When a tetragonal Nb<sub>4</sub>NiGa(211) slab [P4/mcc] is calculated with r²SCAN, the H adsorption energy (r2SCAN) is -1.094 eV.

When tetragonal Ta<sub>3</sub>Te<sub>2</sub> [I4/mmm] is calculated with vdW-DF3-opt2, the calculated density is 11.92 g cm⁻³, the E<sub>hull</sub> (compound itself excluded from the hull) is 4 meV/atom and the DOS(E<sub>F</sub>) is 0.50 per eV per atom.

We ran r²SCAN on rhombohedral Y<sub>3</sub>InO<sub>6</sub> [R-3] and found that its formation enthalpy is -3.36 eV atom⁻¹.

When tetragonal MgBe<sub>7</sub>Cd<sub>8</sub>Sn<sub>16</sub>P<sub>32</sub> [P-4] is calculated with r2SCANh, the computed band gap E<sub>g</sub> is 1.68 eV.

When Sc8NiCu2 [C2/m] is calculated with r²SCAN, the average energy of a set of vacancies is 1.48 eV.

We ran PBEsol on a hexagonal Sc<sub>2</sub>RuAl<sub>3</sub>(10-10) slab [P6<sub>3</sub>/mmc] and found that its γ<sub>surf</sub> is 1.54 J/m^2.

When orthorhombic Zr<sub>4</sub>CoCu<sub>3</sub> [Pmm2] is calculated with r²SCAN, the calculated density is 7.38 g cm⁻³, the E<sub>hull</sub> (compound itself excluded from the hull) is 36 meV/atom, the crystal binding energy relative to isolated atoms is 5.05 eV atom⁻¹ and the DOS(E<sub>F</sub>) is 0.63 per eV per atom.

We ran r²SCAN on tetragonal GaAl<sub>8</sub> [I4/mmm] and found that its formation enthalpy is 0.03 eV atom⁻¹.

We ran r²SCAN on tetragonal CeIr<sub>2</sub>B [I4<sub>1</sub>/amd] and found that its shear elastic modulus is 48 GPa and its Young's modulus is 133 GPa.

When monoclinic ZrF<sub>4</sub> (zirconium tetrafluoride) [P2<sub>1</sub>/c] is calculated with r²SCAN, the computed band gap E<sub>g</sub> is 6.31 eV.

When the (0001) surface of Co3Al4 [R-3m] is calculated with RPBE, the E<sub>ad</sub> of N using RPBE is 0.01 eV.

When a tetragonal HfZrTi<sub>2</sub>As<sub>2</sub>(112) slab [I4mm] is calculated with r²SCAN, the γ<sub>surf</sub> is 1.73 J/m^2.

We ran G0W0 with spin-orbit coupling on trigonal InSnS<sub>3</sub> [P-31m] and found that its computed band gap E<sub>g</sub> is 1.20 eV.

We ran a search for hops corrected in HSE06 (with a learned potential, which alone relaxed some or all structures) on GdNbO4 [C2/c] (ion: H, by: interstitial, directions: 1) and found that its HSE06-calculated migration energy E<sub>m</sub> of H_i along the easiest route is 0.411 eV.

When an alpha-copper pyrovanadate(110) slab is calculated with r²SCAN, the E<sub>vac</sub> − E<sub>VBM</sub> is 7.60 eV.

We ran r²SCAN on schafarzikite-type zinc antimonite and found that its bulk elastic modulus is 54 GPa.

We ran r2SCAN+rVV10 on the (012) surface of CsGaP [Immm] and found that its γ<sub>surf</sub> is 0.38 J/m^2.

When an orthorhombic Hf<sub>4</sub>Bi<sub>3</sub>Te(001) slab [Pmmn] is calculated with r2SCAN+rVV10, the γ<sub>surf</sub> is 0.26 J/m^2.

When monoclinic Cu<sub>2</sub>HgIn<sub>2</sub>S<sub>5</sub> [Cm] is calculated with r2SCAN+rVV10, the magnetization M is 0.00 μ_B/atom.

We ran r²SCAN on NaTbSi2O6 [P-1] and found that its formation enthalpy is -3.16 eV atom⁻¹.

When a B dopant on a P site (BP) in tetragonal ZnIn<sub>2</sub>SnP<sub>4</sub> [I-42m] is calculated with r2SCAN, against HSE06's band edges, the E<sub>A</sub> − E<sub>V</sub> is 0.48 eV, the deepest defect transition level, from the nearer of the VBM and CBM is 0.61 eV, the peak emission energy E<sub>em</sub> of the defect is 0.65 eV and the classical barrier for nonradiative carrier capture is 0.55 eV.

When a tetragonal La<sub>16</sub>Pd<sub>15</sub>GeSb<sub>32</sub>(001) slab [I-42m] is calculated with r2SCAN+rVV10, the γ<sub>surf</sub> is 0.99 J/m^2.

We ran r²SCAN on the (112) surface of TiGeSb [P4/nmm] and found that its WF is 4.53 eV.

When rhombohedral CaTiO<sub>3</sub> (calcium titanate) [R-3] is calculated with the study of doping limits (r2SCAN, against HSE06's band edges), the E<sub>F</sub> − E<sub>V</sub> at the p-type doping limit is 1.91 eV and the n-type pinning energy below the CBM is 0.74 eV.

When the (201) surface of Ta2NbB2 [P4/mbm] (slab: large) is calculated with r²SCAN, the F adsorption energy (r2SCAN) is -2.374 eV.

When an orthorhombic Y<sub>2</sub>CuSi(001) slab [Amm2] is calculated with LDA, the γ<sub>surf</sub> is 0.98 J/m^2.

When an orthorhombic Ti<sub>4</sub>SiC<sub>2</sub>(131) slab [Cmcm] is calculated with r2SCAN+rVV10, the γ<sub>surf</sub> is 2.53 J/m^2.

When orthorhombic ScSbO<sub>4</sub> [Cmmm] is calculated with r²SCAN, the calculated density is 5.38 g cm⁻³, the E<sub>hull</sub> (compound itself excluded from the hull) is -83 meV/atom and the crystal binding energy relative to isolated atoms is 5.54 eV atom⁻¹.

We ran HSE06, as a correction to r2SCAN+rVV10 on a monoclinic Cu<sub>2</sub>HgSiSe<sub>2</sub>S<sub>2</sub>(100) slab [C2] and found that its IP (HSE06, most stable facet) is 5.33 eV and its HSE06 electron affinity is 4.10 eV.

We ran r²SCAN on a monoclinic SrCa<sub>5</sub>O<sub>6</sub>(10-1) slab [C2/m] and found that its γ<sub>surf</sub> is 0.74 J/m^2.

We ran r2SCAN+rVV10 on cubic GaZr<sub>3</sub>N<sub>4</sub> [Pm-3m] and found that its calculated density is 7.05 g cm⁻³, its E<sub>hull</sub> (compound itself excluded from the hull) is 234 meV/atom, its crystal binding energy relative to isolated atoms is 6.49 eV atom⁻¹ and its DOS(E<sub>F</sub>) is 0.27 per eV per atom.

When a rhombohedral La<sub>2</sub>CSe(10-14) slab [R-3m] is calculated with r²SCAN, the E<sub>vac</sub> − E<sub>VBM</sub> is 3.30 eV.